## a-Si0.38C0.56O0.06 (mass density 2.287 g cm⁻³)
r²SCAN+rVV10 results
remark: a learned potential made the glass
tensile modulus: 178 GPa
average distance between bonded atoms: 1.813 Å
ΔEf: 0.189 eV atom⁻¹
calculated pressure: -4.7 GPa

## a-Zr0.38Ti0.09Te0.53O2
r2SCAN results
remark: a learned potential made the glass
static k value: 19.4

## amorphous Co0.66Fe0.2B0.14 alloy
r2SCAN results
remark: a learned potential made the glass
ρ: 8.244 g/cm^3
average coordination number: 12.3
average distance between bonded atoms: 2.453 Å
ΔEf: 0.0404 eV atom⁻¹

## amorphous Ti33Nb31Al30Ta6 oxide
r2SCAN results
remark: a learned potential made the glass
static k value: 19.7

## amorphous Si73H27 at 2.068 g/cm³
r²SCAN with HSE06's shift results
remark: a learned potential made the glass; this method failed a lab check: refractive index
refractive index at 633 nm: 3.594

## a-Ta0.62Zr0.38O2.31
r2SCAN results
remark: a learned potential made the glass
static k value: 20.9

## a-Zr0.39Ti0.29Si0.17Y0.15O1.925
r²SCAN with HSE06's shift results
remark: a learned potential made the glass
calculated Tauc gap: 4.56 eV
refractive index at 633 nm: 2.060

## a-Ta0.75Hf0.25O2.375
r2SCAN results
remark: a learned potential made the glass
static k value: 18.1

## amorphous La29Pb25Te46 oxide
r²SCAN+rVV10 results
remark: a learned potential made the glass
ρ: 6.140 g/cm^3
tensile modulus: 36.7 GPa
mean coordination of the cations: 5.15
average distance between bonded atoms: 2.310 Å
ΔEf: -1.93 eV atom⁻¹

## a-In0.5Sn0.29Zn0.21O1.54
r²SCAN with HSE06's shift results
remark: a learned potential made the glass
refractive index at 633 nm: 2.132

## a-SiLaOxNy (Si:La = 64:36, O:N = 79:21)
r2SCAN results
remark: a learned potential made the glass
formation energy E_f: -2.787 eV atom⁻¹

## amorphous Ti49Ta29Nb22 oxide
r²SCAN with HSE06's shift results
remark: a learned potential made the glass
calculated Tauc gap: 4.19 eV
refractive index at 633 nm: 2.244